Calculated properties

Q: What does PBEsol at r²SCAN's lattice give for a substitutional silicon impurity at the aluminum site in alpha-aluminum oxide (charge state -1, C3 symmetry)?
A: The average Si–O bond length over 3 bonds to the defect Si is 1.733 Å.

Task: estimate the PBEsol at r²SCAN's lattice result for a pair made of a substitutional silicon impurity at the hafnium site and a substitutional calcium impurity at the hafnium site in monoclinic hafnia (P21/c) (charge state -2, C1 symmetry) (remark: the structure may be metastable in r2SCAN).
Answer: average Si–O bond length over 3 bonds to the defect Si 1.663 Å